Q: What does r2SCAN+rVV10 on rev-vdW-DF2 geometries give for an ordered monolayer of the thiol C10H5F17S (R-SH → RS* + ½ H2, R = 1H,1H,2H,2H-perfluorodecyl) on bare Cu(110) (2.79 molecules per nm², 1 per cell) (remark: not checked against measurements)?
A: The work function of the surface without the monolayer is 4.56 eV.

Q: What does optB88-vdW on rev-vdW-DF2 geometries give for an ordered monolayer of the carboxylic acid C13H10O2 (R-COOH → RCOO* + ½ H2, R = biphenyl-4-yl) on clean (110) facet of NiAl (3.46 molecules per nm², 2 per cell) (remark: not checked against measurements; noisy by about 0.05 eV)?
A: The work function of the surface without the monolayer is 4.88 eV.

Q: What does r2SCAN+rVV10 on rev-vdW-DF2 geometries give for an ordered monolayer of the alkyne C10H18 (R-C≡CH → RCC* + ½ H2, R = octyl) on unmodified aluminum (111) (4.84 molecules per nm², 1 per cell) (remark: not checked against measurements)?
A: The work function of the surface without the monolayer is 4.21 eV.

Q: What does optB88-vdW on rev-vdW-DF2 geometries give for an ordered monolayer of the amine C6H7N (R-NH2 → RNH2*, R = phenyl) on bare ZrN(100) (3.18 molecules per nm², 1 per cell) (remark: not checked against measurements; noisy by about 0.05 eV)?
A: The work function of the surface without the monolayer is 2.70 eV.

Task: estimate the optB88-vdW on rev-vdW-DF2 geometries result for an ordered monolayer of the phosphonic acid C12H11O3P (R-PO(OH)2 → RPO3H* + ½ H2, R = biphenyl-4-yl) on bare Au(111) (4.58 molecules per nm², 2 per cell) (remark: not checked against measurements; noisy by about 0.05 eV; without the herringbone reconstruction).
Answer: work function of the surface without the monolayer 5.50 eV

Q: What does optB88-vdW on rev-vdW-DF2 geometries give for an ordered monolayer of the alcohol C8H18O (R-OH → RO* + ½ H2, R = octyl) on unmodified nickel (111) (3.85 molecules per nm², 1 per cell) (remark: not checked against measurements; noisy by about 0.05 eV)?
A: The work function of the surface without the monolayer is 5.39 eV.

Task: estimate the r2SCAN+rVV10 on rev-vdW-DF2 geometries result for an ordered monolayer of the phosphonic acid C11H23O3P (R-PO(OH)2 → RPO3H* + ½ H2, R = undec-10-enyl) on bare Ir(111) (4.49 molecules per nm², 2 per cell) (remark: not checked against measurements).
Answer: work function of the surface without the monolayer 5.64 eV

Task: estimate the optB88-vdW on rev-vdW-DF2 geometries result for an ordered monolayer of the carboxylic acid C9H18O2 (R-COOH → RCOO* + ½ H2, R = octyl) on pristine Ta-terminated θ-TaN (0001) surface (5.38 molecules per nm², 2 per cell) (remark: not checked against measurements; noisy by about 0.05 eV).
Answer: work function of the surface without the monolayer 5.27 eV